Computed values

crystal  symmetry  case  method  electron affinity [eV]  observed
orthorhombic SrGe₂  Pnma, No. 62  (001) surface plane, Sr termination above 2 Ge, from the bulk band edges  r2SCAN  2.45  -
rhombohedral MgSe  R3m, No. 160  (10-14) surface plane, Se termination above Mg, from the bulk band edges  r²SCAN+rVV10  2.92  -
tetragonal YCuOSe  P4/nmm, No. 129  (001) surface plane, half a layer of Cu termination above Se, from the bulk band edges  HSE06  3.24  -
33R-SiC  R3m  (11-20) surface, ending in SiC over SiC, from the bulk band edges  r2SCAN  3.76  SiC (4H, P63mc): electron affinity 3.8 eV (approximate value)
orthorhombic Ba₆Mg₇F₂₆  Immm, No. 71  (123) surface plane, F termination above 2 F, F, 2 F, MgF₅, Mg and Ba₃Mg₂F₂, from the bulk band edges  r2SCAN  0.42  -
tetragonal Tl₃BiCl₆  P4₂/m, No. 84  (001) surface plane, 2 Cl termination above Tl₃BiCl₂, from the bulk band edges  r²SCAN+rVV10  3.91  -
Cs₃Bi₂Br₉ perovskite  -  (10-10) surface plane, CsBr termination above 2 Br, from the bulk band edges  r²SCAN+rVV10  3.23  -
Cs2Al2As2O7  Imm2  (010) surface, ending in AlO over As, from the bulk band edges  r2SCAN  2.28  -